compound, symmetry, system, lab value, method, remark, result
NaScSn2O6, R3, -, -, r2SCAN, -, mean electron mass 0.40 electron masses
orthorhombic Pt5Ru, Cmmm, -, -, LAK, doubtful: it includes the strain energy of another functional's geometry, energy of formation 0.03 eV per atom
monoclinic Rb3SiTe3, C2/m, -, -, PBEsol, -, lowest optical phonon at the zone centre (negative if imaginary) 35.67 cm⁻¹; mean electronic relative permittivity 4.865; long-wavelength refractive index (mean over directions) 2.206
triclinic C2H18CdN2O12S2, P-1, under 0.5 GPa pressure, -, LDA, -, hole mass (harmonic mean over directions) 3.839 m_e
cubic BeZn3Se4, P-43m, +3% axial strain in the [001] direction, -, PBEsol, -, mean electron mass 0.13 electron masses
Y4ZrN5, I4/m, -, -, BEEF-vdW, -, volume 14.1 Å³ per atom
orthorhombic CaCoIn, Pnma, under 1 GPa pressure, -, r2SCAN, -, longest distance from Ca to its first shell of neighbours 3.277 Å; change in volume -1.471 %
RuPt2Al4, C2/m, -, -, SevenNet-0 (machine-learned potential), -, volume 15.8 Å³ per atom
MnMo, P4/nmm, on the lattice of MnCr, -, PBEsol+SOC, -, "density of states within about 0.2 eV of the Fermi level 1.245 states/eV per atom; largest spin moment on one atom 0.765 μB; largest orbital moment on one atom, in size 0.007 μB"
orthorhombic TaMoIrRh, Pmmm, -, -, OFR2, -, density of states within about 0.2 eV of the Fermi level 0.775 states/eV per atom
tetragonal Ni4Cu3Zn, I4/mmm, -2.4% equibiaxial strain in (100), -, PBEsol, "doubtful: the average over energy may be far from the value at the Fermi level itself, and can even change the other way", density of states within about 0.2 eV of the Fermi level 1.105 states/eV per atom
PbFe4As10O22, P-1, "+1% biaxial strain in the (001) plane, other dimensions held", -, rVV10, not the ground state, net moment 0.54 μB per atom
tetragonal Nb8Re, I4/mmm, -, -, PBEsol, -, elastic constant C33 296.3 GPa; elastic constant C44 26.84 GPa; Poisson's ratio (Hill average) 0.409; longitudinal speed of sound in a polycrystal 5.017 km/s; transverse speed of sound in a polycrystal 1.970 km/s; elastic Debye temperature 258.1 K
Y3C2, R-3m, +1.6% biaxial strain in the (11-20) plane, -, SevenNet-0 (machine-learned potential), -, "energy relative to the unstrained cell 4.141 meV/atom; mean in-plane stress, positive in tension 1.938 GPa"
orthorhombic LaCe2Fe3Ge9, Fmm2, +0.5% equibiaxial strain in (001), -, HSE06, -, calculated band gap 0.00 eV
trigonal NbWMoS6, P3m1, -, -, GFN1-xTB (tight binding), doubtful: it relaxed to a cell whose proportions differ from the given one's by over 8%; without LO-TO splitting, top optical phonon 438 cm⁻¹
cubic ZnRhTe, F-43m, -1.2% equibiaxial strain in (110), -, vdW-DF2, -, volume 22.0 Å³ per atom
rhombohedral Pb3Sn2SSe4, R3m, -1.5% equibiaxial strain in (0001), -, r2SCAN, -, lattice constant a 4.231 Å; lattice constant c 53.43 Å; density 7.260 g/cm³; mean distance to the nearest neighbour 3.001 Å; shortest distance from Se to its first shell of neighbours 2.993 Å; longest distance from Se to its first shell of neighbours 3.074 Å
tetragonal LaPt2Al2, P4/nmm, -, -, SCAN, doubtful: it includes the strain energy of another functional's geometry, energy of formation -1.38 eV per atom
orthorhombic Au3Cu, Pmmn, +0.8% equibiaxial strain in (001), "unstrained Au3Cu (ordered L1_2, Pm-3m): band gap = 0 eV (metallic, no gap)", HSE06, -, calculated band gap 0.00 eV
trigonal Ca5TaSb3O15, P3m1, -, -, MACE-MPA-0 (machine-learned potential), -, lowest optical phonon at the zone centre (negative if imaginary) -192.6 cm⁻¹
Rh5Ge, C2/m, -3% biaxial strain in the (001) plane, -, r2SCAN, -, "density of states within about 0.2 eV of the Fermi level 1.068 states/eV per atom; energy relative to the unstrained cell 42.68 meV/atom; mean in-plane stress, positive in tension -17.75 GPa"
hexagonal SnZnS2, P63mc, lattice fixed to that of SnZnSe2, -, r2SCAN+rVV10, -, calculated band gap 1.15 eV
orthorhombic Hf2PdN, Cmcm, +1% axial strain in the [100] direction, -, HSE12s, -, density of states within about 0.2 eV of the Fermi level 0.525 states/eV per atom
HfVS3Te, P3m1, -3% biaxial strain in the (0001) plane, -, HSE06, -, calculated band gap 0.00 eV
tetragonal W4MoGe3, I4/mcm, lattice fixed to that of Nb4MoGe3, -, HSE06, -, density of states within about 0.4 eV of the Fermi level 0.496 states/eV per atom
orthorhombic HfNiSi2, Pmn21, -, -, r2SCAN, -, density of states within about 0.2 eV of the Fermi level 0.256 states/eV per atom
cubic LiNbCoAl, F-43m, -, -, HSE06, -, lattice constant a 5.881 Å; density 6.068 g/cm³; mean distance to the nearest neighbour 2.546 Å; shortest distance from Co to its first shell of neighbours 2.546 Å; longest distance from Co to its first shell of neighbours 2.546 Å
tetragonal Mg5Y, P4/mmm, -, -, vdW-DF-cx, -, calculated band gap 0.00 eV
In4Ga2AlP7, R3m, -, -, PET-MAD-S 1.6 (machine-learned potential), without LO-TO splitting, top optical phonon 443 cm⁻¹
rhombohedral ScGa6As7, R3m, -, -, PBEsol, -, energy of formation -0.36 eV per atom
tetragonal Cs2HfF4I2, I4/mmm, -, -, r2SCAN, doubtful, hole mass (harmonic mean over directions) 3.871 m_e